{"formula": "intermetallic Ti6V6Mn2Cu", "sg": "Fmmm", "xc": "HISS", "remark": "doubtful: it includes the strain energy of another functional's geometry", "energy of mixing from Ti2V2Mn and Ti2V2Cu in the I4/mmm structure [meV/atom]": 24.09}